1. Bi₂RuO₅ (P2₁/c): DFT (r2SCAN) bulk modulus B0 75 GPa